First-principles data

crystal & symmetry & method & density [g/cm3] & energy relative to competing phases [meV/atom] & cohesive energy per atom [eV per atom] \\
\hline
triclinic RuZn$_8$Ge$_7$As$_{12}$P$_4$ & P1, No. 1 & r²SCAN & 5.16 & 64 & 3.13 \\